crystal; symmetry; method; result
Pb2Ge2Se3Te3; Cm; optB88-vdW; density of states within about 0.4 eV of the Fermi level 0.507 states/eV per atom
LiAg2Br3; Cmmm; WC; volume 23 Å³/atom